Compound	Space group	Theory	Remark	E_form [eV per atom]	experiment
orthorhombic AuNiSn8	C222	SevenNet-l3i5 (machine-learned potential)	-	-0.1	-
WMnFe4	P63mc	PBE	doubtful: it includes the strain energy of another functional's geometry	0.1	-
Au6BSi2	P-62m	r2SCAN	doubtful: it includes the strain energy of another functional's geometry	0.3	-
HfSi2	Fm-3m	MACE-MPA-0 (machine-learned potential)	-	0.2	-
IrIn6Si2O8	Fm-3m	SCAN	doubtful: it includes the strain energy of another functional's geometry	-1.8	-
rhombohedral MnNi	R-3m	PBEsol	doubtful: it includes the strain energy of another functional's geometry	0.1	-
monoclinic Ag4FeO16V7	Pm	PBE+U	-	-1.9	-
rhombohedral AlCu3InO6	R3m	PBEsol	-	-1.3	-
hexagonal CoTe	P6_3/mmc	MACE-MPA-0 (machine-learned potential)	-	-0.1	formation enthalpy -39 kJ/mol, or -0.2 eV/atom (298 K)
monoclinic CoCu3Ni2Sn2	Pm	PBEsol	-	-0.1	-
cubic ordered In0.5Ga0.5Sb	F-43m	PET-MAD-S 1.6 (machine-learned potential)	-	-0.2	-
orthorhombic O4SiTi	Pnc2	LDA	doubtful: it includes the strain energy of another functional's geometry	-3.2	-